Compound, Case, Method, Remark, Minimum E_seg with respect to an equivalent bulk RuAl site (negative if bound) [eV]
manganese on the Ru sublattice at the Σ3 (111)[11̄0] symmetric tilt grain boundary in RuAl with the CsCl structure, 1.62 solute atoms per nm², RPBE, not checked against measurements, -0.17